Calculated properties

We ran r2SCAN on Ti4InSnC2 [P-6m2, hexagonal] (on the lattice of Ti4InAlC2) and found that its nearest-neighbor distance averaged over all atoms is 2.320 angstrom and its ⟨d⟩ from the Sn site to its 12 NNs is 3.013 angstrom.
We ran PBEsol+DMFT on RhSn2 [Fm-3m, cubic] and found that its maximum long-time d-shell magnetic moment in the paramagnetic phase is 0.000 μB, its largest instantaneous d-shell magnetic moment is 1.108 μB and its mass enhancement m*/m is 1.031.
We ran r2SCAN on MgCd3Te4 [R3m] and found that its min. optical phonon freq. at Γ (imag. as negative) is 24.32 cm-1, its lattice thermal conductivity at 300 K, averaged over x, y and z is 5.020 W m-1 K-1, its κ_L perpendicular to c at 300 K is 5.482 W m-1 K-1 and its average κ_L at 300 K (isotopically pure) is 5.121 W m-1 K-1.
We ran PBEsol on Sc2ZnSnO6 [R3, rhombohedral] (+2% uniaxial strain along [0001], other dimensions held) and found that its static ε_r is 19.9.
We ran r2SCAN on Fr2RbH3 [I4/mmm, tetragonal] (-1% biaxial strain in the (100) plane) and found that its E_strained − E_unstrained is 0.458 meV atom⁻¹ and its mean in-plane stress σ_∥ (positive = tensile) is -0.231 GPa.
We ran PBEsol on YAgSSe [Cmm2, orthorhombic] (+2.25% uniaxial strain along [010], other dimensions held) and found that its E_strained − E_unstrained is 4.009 meV atom⁻¹ and its tension-positive uniaxial stress is 2.507 GPa.
When Li2Ba2BiAs [P-6m2, hexagonal] is calculated with r2SCAN, the c-axis lattice thermal conductivity at 300 K is 1.279 W m-1 K-1.
We ran PET-OMat-S (machine-learned potential) on Cd2Ge2AsP3 [C2, monoclinic] (+1% uniaxial strain along [100]) and found that its volume per atom is 24.0 A^3/atom.
When Sr2Ag [Pnnm, orthorhombic] is calculated with MACE-MPA-0 (machine-learned potential) (remark: without LO-TO splitting), the ω_max(Γ) is 115 cm-1.
In experiments on unstrained Li2O (Fm-3m), the band gap is 8.0 eV (single crystal). When lithium oxide (Li2O) [Pnma, orthorhombic] (+0.5% uniaxial strain along [010]) is calculated with r²SCAN+D4, the calculated bandgap is 6.62 eV.
When ordered Mg0.5Cd0.5S [I-42d, tetragonal] is calculated with vdW-DF, the calculated min. direct gap is 2.147 eV.
We ran PBEsol on PbCdSTe [P3m1] and found that its CBM effective mass is 0.37 mₑ.
When Ba3SnO4 [I4/mmm, tetragonal] is calculated with optB88-vdW, the min. optical phonon freq. at Γ (imag. as negative) is -314.3 cm-1.
We ran r²SCAN-L on CdPtAl5 [P4/mmm, tetragonal] and found that its E_f is -0.22 eV per atom.
We ran r²SCAN+D3(BJ)-ATM on Zr2TiC3 [Immm] and found that its DOS within ~0.2 eV of E_F is 0.134 states/eV per atom, its intraband plasma frequency ω_p (isotropic average) is 3.314 eV and its ρ × λ (directional average) is 29.66 10⁻¹⁶ Ω m².
We ran r2SCAN on Eu2PdCuP2 [P-6m2, hexagonal] and found that its DOS within ~0.2 eV of E_F is 2.021 states/eV per atom, its spin polarisation near the Fermi level is 94.73 %, its VRH shear modulus G is 48.08 GPa, its E_Hill is 121.2 GPa, its elastic stiffness coefficient c11 is 176.8 GPa and its elastic stiffness coefficient c12 is 68.12 GPa.